rev-vdW-DF2 predicts that cyclo[C(CH3)(NCH3)N(CH3)Si] adsorbed on Ni/Si-terminated NiSi(010) (axes b < a < c) (remark: a bond is so stretched that an adsorbate may be little more than its pieces; some starts fell apart, so it may be short-lived) has a shortest N–Si bond length between adsorbate and surface of 1.76 Å, a shortest C–Si bond length between adsorbate and surface of 2.06 Å, a shortest Si–Ni bond length between adsorbate and surface of 2.24 Å, a shortest silicon-silicon bond from adsorbate to surface of 2.31 Å, a maximum C-N bond length within the adsorbate of 1.49 Å and a length of the C–C bond in the adsorbed state of 1.53 Å.